formula; system; functional; remark; core-level O 1s binding-energy shift (relative to the same atom without the defect) [eV]
all-amorphous HfO2-on-Al2O3 stack; "O atom (bonded to 4 Al at 1.81 to 2.04 Å; 4.4 Å from the defect's centre; 4.1 Å into the amorphous Al2O3 from the interface) at an O vacancy (charge +2; 3.1 Å into the amorphous Al2O3 from the interface) in a stack"; r2SCAN ΔSCF on HSE06 geometries; "atoms' shifts narrowly missed their lab check; one small model of the interface; atoms move off their sites; the defect has rebonded away from its first site"; 1.32